Simulation summary

SrF2 (111)/GaAs (111)A junction, coincidence cell 3 by r2SCAN+rVV10 with HSE06 band edges → valence band offset of SrF2 with respect to GaAs -6.20 eV, conduction band offset of SrF2 with respect to GaAs 1.57 eV
NdRhO3 (100)/monoclinic BiVO4 (010) junction by r2SCAN+rVV10 with HSE06 band edges (remark: 4f levels left out) → valence band offset of NdRhO3 with respect to BiVO4 1.16 eV, conduction band offset of NdRhO3 with respect to BiVO4 0.280 eV
Fm-3m CaS(100) on Pnma SrZrO3(010) by r2SCAN+rVV10 with HSE06 band edges → valence band offset of CaS with respect to SrZrO3 1.82 eV, conduction band offset of CaS with respect to SrZrO3 -0.0889 eV
Cu2CdSnTe4 (101)/tetragonal ZrO2 (101) junction by r2SCAN+rVV10 with HSE06 band edges → valence band offset of Cu2CdSnTe4 with respect to ZrO2 4.00 eV, conduction band offset of Cu2CdSnTe4 with respect to ZrO2 -1.18 eV
HoNiSb (110)/hexagonal MoTe2 (0001) junction by r2SCAN+rVV10 with HSE06 band edges (remark: 4f levels left out) → valence band offset of HoNiSb with respect to MoTe2 0.751 eV, conduction band offset of HoNiSb with respect to MoTe2 -0.0437 eV
Ge (110)/SnS (100) junction, coincidence cell 2 by r2SCAN+rVV10 with HSE06 band edges → valence band offset of Ge with respect to SnS 0.505 eV, conduction band offset of Ge with respect to SnS -0.0525 eV
P63/mmc MoTe2(0001) on C2/m Sc2Si2O7(010) by r2SCAN+rVV10 with HSE06 band edges → valence band offset of MoTe2 with respect to Sc2Si2O7 2.05 eV, conduction band offset of MoTe2 with respect to Sc2Si2O7 -3.12 eV
B (10-11)/AlPO4 (0001) junction by r2SCAN+rVV10 with HSE06 band edges → valence band offset of B with respect to AlPO4 5.00 eV, conduction band offset of B with respect to AlPO4 -0.785 eV